Calculations on a neutral Au-on-Ag antisite in L12 Au3Ag (32-atom cell, Ag-rich) with PET-OMat-S (machine-learned potential) yield a formation enthalpy of 0.30 eV. With DFT (PBE), we obtain for neutral interstitial Ir in monoclinic IrNi3Si4 in Pm (32-atom cell, from the pure elements) a formation enthalpy of 2.06 eV. Calculations on a neutral vacancy on the As sublattice (next to 3 Ga and 1 In) in monoclinic InGaAsSb in Pm (32-atom cell, from the pure elements) with MS2 (remark: doubtful: it includes the strain energy of another functional's geometry) yield a formation enthalpy of 2.54 eV. With DFT-LDA, we obtain for a neutral vacancy on the C sublattice in tetragonal calcium carbide (CaC2) in I4/mmm (48-atom cell, Ca-rich) (remark: doubtful: it includes the strain energy of another functional's geometry) a formation enthalpy of 3.36 eV. Calculations on a neutral Ga vacancy (next to 3 As and 1 Sb) in Ga4PAs2Sb in Pm (under -2.4% of biaxial strain in the (001) plane (on the ordered crystal's own axes), 32-atom cell, from the pure elements) with DFT (PBE) yield a formation enthalpy of 2.34 eV. With SevenNet-l3i5 (machine-learned potential), we obtain for a neutral vacancy on the O sublattice (5-fold site) in monoclinic NaMgBO3 in C2/c (36-atom cell, from the pure elements) a formation enthalpy of 6.21 eV. Calculations on a neutral Pd-on-Si antisite (next to 2 Ni, 2 Pd and 5 Ru) in monoclinic Ru4PdNi3Si4 in Pm (24-atom cell, from the pure elements) with SCAN (remark: doubtful: it includes the strain energy of another functional's geometry) yield a formation enthalpy of 2.85 eV. With DFT (PBE), we obtain for neutral interstitial B in w-boron nitride in P63mc (48-atom cell, N-rich) (remark: doubtful: the cell isn't fully relaxed) a formation enthalpy of 13.94 eV. Calculations on a neutral Au-on-Sb antisite in triclinic AuSn2Sb2 in P-1 (30-atom cell, from the pure elements) with PET-OMAD-S (machine-learned potential) yield a formation enthalpy of -0.05 eV. Calculations on a neutral vacancy on the Pt sublattice (next to 12 Mn) in tetragonal ReMn5Pt2 in P4/mmm (32-atom cell, from the pure elements) with r2SCAN meta-GGA (remark: doubtful: it includes the strain energy of another functional's geometry) yield a formation enthalpy of 3.08 eV. With r2SCAN meta-GGA, we obtain for a neutral Sr vacancy in SrMn2O4 in C2/c (28-atom cell, from the pure elements) (remark: doubtful: it includes the strain energy of another functional's geometry) a formation enthalpy of 8.40 eV. With PET-OMat-S (machine-learned potential), we obtain for a neutral Ag vacancy in AlAg3 in Pm-3m (32-atom cell, Al-rich) a formation enthalpy of 0.57 eV.